| Formula | System | Method | Remark | log10 of the net rate per site in s⁻¹ at 150 °C, ignoring competing reactions | log10 of the net rate per site in s⁻¹ at 250 °C, ignoring competing reactions | log10 of the net rate per site in s⁻¹ at 350 °C, ignoring competing reactions |
|---|---|---|---|---|---|---|
| amorphous SiO2 surface bearing 4.1 OH groups per nm² | reaction [C2H3O2]* + Ru(chd)(CO)3 → [C2H3O2]Ru(chd)(CO)2* + CO (Ru(chd)(CO)3 = tricarbonyl(1,3-cyclohexadiene)ruthenium) at a full inhibitor layer of acetic acid (bound by AcOH + OH* → C2H3O2* + H2O; 3.4 per nm²), less one molecule per cell,, supercell area 1.45 nm², p_gas = 10 Pa | transition-state theory on r2SCAN+rVV10 | not checked against measurements; from a constrained structure, not a true saddle; one patch of a glass that a learned potential made; the slab has a lower form; with estimated vibrations | -13.4 | -10.8 | -9.1 |